Simulation summary

AlCaAsO (P63mc, no. 186), (11-20) facet, thickness t = 3.9 Å by DFT (LDA) -> electron affinity 2.7 eV
Ni2P2O7 (C2/m), (110) surface, 9.9 Å film by DFT-PBEsol (remark: not the ground state) -> electron affinity 5.9 eV
Lu2Ge2O7 (C2/m, no. 12), (110) facet, thickness t = 5.4 Å by DFT-HSE06 -> electron affinity 2.9 eV
ZnHg2CdS4 (I-42m, no. 121), (100) facet, thickness t = 5.7 Å by HISS+SOC -> electron affinity 4.7 eV
CaSn2Te3, (001) film, about 13 Å thick ({110} on the underlying cubic axes), with S for the outermost Te by HISS -> electron affinity 4.2 eV
Zn2MgSrF8 (Cmmm, no. 65), (100) facet, thickness t = 10.1 Å by HLE17 -> electron affinity 5.2 eV
Mg2PbS3 (P-3m1), (11-20) surface, 5.7 Å film by r²SCAN+D3(BJ) -> electron affinity 4.0 eV
IrSbS (Pca21, no. 29), (100) facet, thickness t = 6.0 Å by HISS -> electron affinity 4.3 eV
Sb4STe5 (C2/m, no. 12), nanosheet, 2L by rVV10 -> electron affinity 4.7 eV
Ga6P5As (P31m, no. 157), (10-10) facet, thickness t = 17.4 Å by DFT-PBEsol -> electron affinity 4.0 eV
CuBSSe (Cc, no. 9), (010) facet, thickness t = 7.2 Å by r²SCAN+SOC -> electron affinity 3.8 eV
TiBaO3 (C2/c, no. 15), (001) facet, thickness t = 8.9 Å by HISS -> electron affinity 1.2 eV; vs expt.: TiBaO3 (P4mm): electron affinity 3.82 eV